DFT results

## w-AlN, N self-interstitial paired with substitutional Ga on the Al site, charge +2, spin 1/2, about C1 symmetry, nucleus: N with 4 Al at 1.83 to 1.90 Å, 3.7 Å from the atom with the most spin
HSE results
nitrogen-14 hyperfine interaction tensor eigenvalue closest to zero: 3.03 MHz
nitrogen-14 hyperfine interaction tensor eigenvalue with the middle absolute value: 3.07 MHz
largest-magnitude principal value of the ¹⁴N hyperfine tensor: 7.63 MHz
core contribution to A<sub>iso</sub>(¹⁴N): -1.37 MHz